{"formula": "Ta₂W₃Si₁₀", "sg": "C2/m", "case": "(100)-oriented surface, 12.5-Å-thick slab", "xc": "mTASK", "vacuum work function [eV]": 4.19}
{"formula": "trigonal Te", "sg": "P3₁21", "case": "(0001)-oriented surface, 15.9-Å-thick slab", "xc": "PBEsol", "E_surf [J m-2]": 0.48}
{"formula": "Sr₆TeS₄Se", "sg": "C2/m", "xc": "HSE06", "Sr₆S₅Se–Sr₆Te₅Se mixing energy (C2/m endmembers as reference) [meV per atom]": 27.72}
{"formula": "Mg₃Sc₄Rh", "sg": "P4/mmm", "xc": "optB86b-vdW", "DOS within ~0.4 eV of EF [states/eV per atom]": 0.952}
{"formula": "CaPb2Br6", "sg": "C2/m", "xc": "rVV10", "harmonic mean of the directional hole effective masses [m₀]": 1.786, "Hill-averaged shear modulus GH [GPa]": 8.28, "E_Hill [GPa]": 21.95, "Poisson's ratio from the Hill-averaged bulk and shear moduli": 0.325}
{"formula": "GdPd₂SiGe", "sg": "Cmcm", "xc": "SevenNet-0 (machine-learned potential)", "polycrystalline transverse sound velocity [km s⁻¹]": 1.821, "θD from elastic constants [K]": 233.0}
{"formula": "Pb₇S₃SeTe₃", "sg": "Cm", "case": "lithium replacing lead (site 4 of 7), substituted fraction x = 1/21", "xc": "HSE06", "remark": "doubtful: it includes the strain energy of another functional's geometry", "substitution energy [eV]": -0.34}
{"formula": "Mg₄AgIn₅", "case": "slab cut parallel to the (110) plane, thickness ≈ 9 Å, Cd substituted for the outermost In", "xc": "HISS", "calculated VBM–CBM gap [eV]": 0.00}
{"formula": "ordered Mg₀.₇₅Hg₀.₂₅S", "sg": "Cmmm", "xc": "HSE06", "calculated largest eigenvalue gap in the neighborhood of the Fermi level [eV]": 1.134, "calculated electronic gap between occupied and empty levels [eV]": 1.134}
{"formula": "BaSb₂B₂O₇", "sg": "R32", "case": "mercury replacing boron, substituted fraction x = 1/6", "xc": "r2SCAN+D3(BJ)-ATM", "substitution energy [eV]": 7.46}
{"formula": "PbCdSn₂Se₄", "sg": "P-1", "case": "antimony replacing lead, substituted fraction x = 1/4", "xc": "r2SCAN", "calculated largest eigenvalue gap in the neighborhood of the Fermi level [eV]": 0.412, "calculated electronic gap between occupied and empty levels [eV]": 0.000}
{"formula": "Zr₄PdAg", "sg": "P4/mmm", "xc": "SevenNet-l3i5 (machine-learned potential)", "remark": "without LO-TO splitting", "top zone-centre optical mode [cm-1]": 184}
{"formula": "TiNbMoZn", "sg": "P4mm", "case": "(110)-oriented surface, 6.9-Å-thick slab", "xc": "PBEsol+DMFT", "calculated VBM–CBM gap [eV]": 0.00}
{"formula": "Sr₂Pt₃AuGa₄", "sg": "C222", "xc": "PBEsol", "DOS within ~0.4 eV of EF [states/eV per atom]": 0.497}
{"formula": "ScZn₂", "sg": "P6₃/mmc", "case": "neutral scandium vacancy, supercell of 36 atoms", "xc": "HSE06", "DOS within ~0.4 eV of EF [states/eV per atom]": 0.513}
{"formula": "GaAl₂B₂N₅", "sg": "Imm2", "xc": "MACE-MPA-0 (machine-learned potential)", "θD from elastic constants [K]": 900.2}
{"formula": "ordered W₀.₅Mo₀.₅Al", "sg": "P4mm", "case": "(110)-oriented surface, 9.1-Å-thick slab", "xc": "HSE03+SOC", "calculated VBM–CBM gap [eV]": 0.00}
{"formula": "InGa₂BNP₃", "sg": "P1", "xc": "r2SCAN", "mean shortest distance from In to any other atom [Å]": 2.204}
{"formula": "In₄Ga₂Se₅S", "sg": "P3m1", "case": "neutral indium vacancy (site 3 of 4), 36-site supercell, all Δμ = 0 relative to the elemental phases", "xc": "MS1", "remark": "doubtful: it includes the strain energy of another functional's geometry", "E_form [eV]": 2.45}
{"formula": "MnCl₄", "sg": "C2/c", "case": "neutral manganese vacancy, 30-atom supercell, Mn-rich conditions", "xc": "rVV10", "E_form [eV]": 5.66}
{"formula": "zinc-blende InP", "case": "(110)-oriented surface, 6.2-Å-thick slab", "xc": "GW (G0W0@PBEsol)", "calculated smallest direct gap [eV]": 2.071, "experiment": "bulk InP (zinc-blende, F-43m): band gap 1.29 eV"}
{"formula": "Al₆PAs₅", "sg": "Cm", "xc": "PBEsol", "bulk modulus [GPa]": 75}
{"formula": "ordered Hf₂Ge₀.₅Si₀.₅", "sg": "P4/mcc", "case": "(101)-oriented surface, 8.1-Å-thick slab", "xc": "r2SCAN", "DOS within ~0.2 eV of EF [states/eV per atom]": 0.622}
{"formula": "CdO", "sg": "Fm-3m", "xc": "r2SCAN+D3(BJ)", "E_onset (α = 10 μm⁻¹) [eV]": 2.309, "spectral reflectance at 589 nm [%]": 19.89, "optical constant n at 589 nm": 2.542, "optical constant k at λ = 589 nm": 0.385, "optical constant n at 193 nm": 1.970, "optical constant k at λ = 193 nm": 0.697, "experiment": "refractive index 2.49 (NaCl type, average over various wavelengths)"}